{"formula": "HfNb5", "sg": "P-3m1", "case": "(10-10) surface", "xc": "r2SCAN+rVV10", "electron work function [eV]": 3.78}
{"formula": "tetragonal CaAu2Ga8(116)", "sg": "I4/mmm, tetragonal", "xc": "PBEsol", "electron work function [eV]": 4.35}
{"formula": "orthorhombic TaW2B(107)", "sg": "Pmmn, orthorhombic", "xc": "r2SCAN", "electron work function [eV]": 4.78}
{"formula": "Mg3GaN", "sg": "Pm-3m", "case": "(310) surface", "xc": "PBEsol", "electron work function [eV]": 3.58}
{"formula": "trigonal Li3Ag2F4(01-13)", "sg": "P-3m1, trigonal", "xc": "r2SCAN", "electron work function [eV]": 4.88}
{"formula": "tetragonal tungsten disilicide(101)", "sg": "I4/mmm, tetragonal", "xc": "r2SCAN", "electron work function [eV]": 5.12, "measured": "WSi2 (I4/mmm): work function = 4.7 eV (approximate mid-value of reported values)"}
{"formula": "orthorhombic Ni3Si2(110)", "sg": "Cmcm, orthorhombic", "case": "without spin polarization", "xc": "r2SCAN", "electron work function [eV]": 4.92}
{"formula": "hexagonal TaAu2(11-22)", "sg": "P6/mmm, hexagonal", "xc": "r2SCAN+rVV10", "electron work function [eV]": 4.88}
{"formula": "orthorhombic Nb3W(116)", "sg": "Cmmm, orthorhombic", "xc": "r2SCAN", "electron work function [eV]": 4.59}
{"formula": "HfTiN2", "sg": "P63/mmc", "case": "(10-10) surface", "xc": "r2SCAN", "electron work function [eV]": 2.97}
{"formula": "trigonal Nb9Ge2Sb(10-12)", "sg": "P-3c1, trigonal", "xc": "r2SCAN", "electron work function [eV]": 3.72}
{"formula": "Sc2Zr2O", "sg": "Fd-3m", "case": "(110) surface", "xc": "r2SCAN+rVV10", "electron work function [eV]": 3.25}
{"formula": "tetragonal Fe3Co2Ir3(102)", "sg": "P4/mmm, tetragonal", "xc": "r2SCAN", "electron work function [eV]": 4.47}
{"formula": "LaPd", "sg": "Pm-3m", "case": "(211) surface", "xc": "r2SCAN", "electron work function [eV]": 2.81}
{"formula": "tetragonal Nb4SiSb2(110)", "sg": "I4/mcm, tetragonal", "xc": "r2SCAN", "electron work function [eV]": 4.80}
{"formula": "Yb2HfO4", "sg": "Pbam", "case": "(010) surface", "xc": "r2SCAN", "electron work function [eV]": 2.66}
{"formula": "hexagonal KNbSe2(0001)", "sg": "P63/mmc, hexagonal", "xc": "r2SCAN+rVV10", "electron work function [eV]": 2.08}
{"formula": "Pb2FeOsO6", "sg": "Imma", "case": "(001) surface", "xc": "r2SCAN", "electron work function [eV]": 3.47}
{"formula": "rhombohedral W6Mo(10-14)", "sg": "R-3m, rhombohedral", "xc": "r2SCAN+D4", "electron work function [eV]": 4.33}
{"formula": "Ga2S", "sg": "P63/mmc", "case": "(10-11) surface", "xc": "r2SCAN+rVV10", "electron work function [eV]": 4.38}
{"formula": "hexagonal Y2InThN2(10-12)", "sg": "P63/mmc, hexagonal", "xc": "PBEsol", "electron work function [eV]": 2.82}
{"formula": "monoclinic MoTc4Si3(21-1)", "sg": "C2/m, monoclinic", "xc": "r2SCAN", "electron work function [eV]": 4.47}
{"formula": "B2 FeCo(110)", "xc": "r2SCAN", "electron work function [eV]": 4.92}
{"formula": "tetragonal FeCo2Si6(103)", "sg": "I4/mmm, tetragonal", "xc": "r2SCAN", "electron work function [eV]": 5.12}